DFT results

Compound & Symmetry & Theory & Remark & CsPbI$_3$–CsPbCl$_3$ mixing energy (Pnma endmembers as reference) [meV/atom] \\
\hline
orthorhombic PbCsI$_2$Cl & Pmn2$_1$, no. 31 & TM & doubtful: it includes the strain energy of another functional's geometry & 12.48 \\